First-principles data

Calculations on Mg at the Σ5 (310)[001] symmetric tilt grain boundary in bcc W (substituting for W, 3.15 solute atoms per nm²) with PBEsol+SOC + Landauer transport (remark: the same calculation in r2SCAN missed its lab check on pure metals' clean boundaries; may not be converged) yield a specific resistance added to the clean boundary's of 0.59 fΩ m², a specific resistance of 1.83 fΩ m², a mean electron reflection probability of 59.6 % and a Landauer conductance per area of 0.3259 ×10¹⁵ S/m².

Calculations on Co substituting for Ru at the Σ7 (321)[-111] symmetric tilt grain boundary in CsCl-type RuAl (1.0 solute atoms per nm²) with r2SCAN + Landauer transport (remark: this method missed its lab check on pure metals' clean boundaries; what a magnetic solute adds depends strongly on the functional; the functionals differ on the solute's moment; may not be converged) yield a specific resistance added to the clean boundary's of -0.1 fΩ m², a specific resistance of 1.02 fΩ m², a mean electron reflection probability of 58.3 % and a Landauer conductance per area of 0.5706 ×10¹⁵ S/m².

With PBEsol + Landauer transport, we obtain for Ni in the core of the Σ13 (431)[-111] STGB in FCC Cu (dopant on Cu site, 3.07 dopant atoms/nm²) (remark: the same calculation in r2SCAN missed its lab check on pure metals' clean boundaries; the solute hardly binds there; the solute's site lies off the boundary plane; may not be converged) a specific resistance added to the clean boundary's of 0.040 fΩ m², a specific resistance of 0.181 fΩ m², a mean electron reflection probability of 17.3 % and a Landauer conductance per area of 0.9573 ×10¹⁵ S/m².

Calculations on Ni solute at the bcc Mo Σ13 (510)[001] STGB (interstitial, 1.32 solute atoms/nm²) with r2SCAN + Landauer transport (remark: this method missed its lab check on pure metals' clean boundaries; may not be converged) yield a specific resistance added to the clean boundary's of 0.024 fΩ m², a specific resistance of 0.612 fΩ m², a mean electron reflection probability of 43.0 % and a Landauer conductance per area of 0.7029 ×10¹⁵ S/m².

With PBEsol + Landauer transport, we obtain for the Ru-doped Σ3 (112)[1-10] symmetric tilt grain boundary of fcc Ir (dopant on Ir site, 1.38 dopant atoms/nm²) (remark: the same calculation in r2SCAN missed its lab check on pure metals' clean boundaries; the solute hardly binds there; the solute's site lies off the boundary plane; may not be converged) a specific resistance added to the clean boundary's of 0.014 fΩ m², a specific resistance of 0.576 fΩ m², a mean electron reflection probability of 53.7 % and a Landauer conductance per area of 0.9320 ×10¹⁵ S/m².

With PBEsol + Landauer transport, we obtain for hydrogen at a Σ5 coincidence-site-lattice symmetric tilt boundary in fcc Al, (310) plane and [001] tilt axis (interstitial, 3.96 solute atoms/nm²) (remark: the same calculation in r2SCAN missed its lab check on pure metals' clean boundaries; the solute changed the boundary's structure; may not be converged) a specific resistance added to the clean boundary's of 0.060 fΩ m², a specific resistance of 0.378 fΩ m², a mean electron reflection probability of 36.4 % and a Landauer conductance per area of 0.9635 ×10¹⁵ S/m².

Calculations on the S-doped (11-23)[1-100] symmetric tilt grain boundary in hcp Ru (dopant on Ru site, 3.63 dopant atoms/nm²) with PBEsol + Landauer transport (remark: the same calculation in r2SCAN missed its lab check on pure metals' clean boundaries; the solute changed the boundary's structure; may not be converged) yield a specific resistance added to the clean boundary's of 0.233 fΩ m², a specific resistance of 0.881 fΩ m², a mean electron reflection probability of 60.4 % and a Landauer conductance per area of 0.6857 ×10¹⁵ S/m².

With LAK + Landauer transport, we obtain for Cl substituting for Al at the Σ5 (310)[001] symmetric tilt grain boundary in θ-CuAl2 (GB solute coverage = 2.2 atoms nm⁻²) (remark: the same calculation in r2SCAN missed its lab check on pure metals' clean boundaries; may include another fault beside the boundary; may not be converged) a specific resistance added to the clean boundary's of 0.32 fΩ m², a specific resistance of 0.844 fΩ m², a mean electron reflection probability of 43.4 % and a Landauer conductance per area of 0.5142 ×10¹⁵ S/m².

With r2SCAN + Landauer transport, we obtain for W at the Σ3 (111)[1-10] symmetric tilt grain boundary (coherent twin) in fcc Rh (substituting for Rh, 1.33 solute atoms per nm²) (remark: this method missed its lab check on pure metals' clean boundaries; may not be converged) a specific resistance added to the clean boundary's of 0.0625 fΩ m², a specific resistance of 0.136 fΩ m², a mean electron reflection probability of 23.1 % and a Landauer conductance per area of 1.700 ×10¹⁵ S/m².

Calculations on Ti at the Al site of the Σ11 (113) symmetric tilt grain boundary about [1-10] in L1₂ Al3Sc (GB solute coverage = 0.9 atoms nm⁻²) with r2SCAN + Landauer transport (remark: this method missed its lab check on pure metals' clean boundaries; the functionals differ widely on the added resistance; what a magnetic solute adds depends strongly on the functional; the functionals differ on the solute's moment; may not be converged) yield a specific resistance added to the clean boundary's of -0.12 fΩ m², a specific resistance of 1.62 fΩ m², a mean electron reflection probability of 48.1 % and a Landauer conductance per area of 0.2970 ×10¹⁵ S/m².

Calculations on substitutional Mn (Si site) at the (111) twin boundary of NiSi in the MnP structure (GB solute coverage = 2.63 atoms nm⁻²) with r2SCAN + Landauer transport (remark: this method missed its lab check on pure metals' clean boundaries; the solute hardly binds there; the solute's site lies off the boundary plane; the solute changed the boundary's structure; what a magnetic solute adds depends strongly on the functional; may not be converged) yield a specific resistance added to the clean boundary's of 0.26 fΩ m², a specific resistance of 1.81 fΩ m², a mean electron reflection probability of 52.6 % and a Landauer conductance per area of 0.2904 ×10¹⁵ S/m².

With LDA + Landauer transport, we obtain for substitutional Co on the Ni site at the Σ5(210)[001] symmetric tilt grain boundary of CsCl-type NiAl (GB solute coverage = 5.45 atoms nm⁻²) (remark: the same calculation in r2SCAN missed its lab check on pure metals' clean boundaries; the solute hardly binds there; the solute's site lies off the boundary plane; what a magnetic solute adds depends strongly on the functional; the functionals differ on the solute's moment; may not be converged; its magnetic state is unsure) a specific resistance added to the clean boundary's of 0.215 fΩ m², a specific resistance of 0.988 fΩ m², a mean electron reflection probability of 50.3 % and a Landauer conductance per area of 0.5089 ×10¹⁵ S/m².

Calculations on aluminum substituting for Si at the Σ9 (221)[1-10] symmetric tilt grain boundary in fluorite CoSi2 (GB solute coverage = 0.79 atoms nm⁻²) with LAK + Landauer transport (remark: the same calculation in r2SCAN missed its lab check on pure metals' clean boundaries; may not be converged) yield a specific resistance added to the clean boundary's of -0.090 fΩ m², a specific resistance of 1.97 fΩ m², a mean electron reflection probability of 61.4 % and a Landauer conductance per area of 0.3117 ×10¹⁵ S/m².

With r2SCAN + Landauer transport, we obtain for substitutional Ni on Si sites at the (131) twin boundary in C54 TiSi2 (2.74 solute atoms per nm², axes named a < b < c) (remark: this method missed its lab check on pure metals' clean boundaries; may not be converged) a specific resistance added to the clean boundary's of 0.010 fΩ m², a specific resistance of 1.95 fΩ m², a mean electron reflection probability of 54.9 % and a Landauer conductance per area of 0.2812 ×10¹⁵ S/m².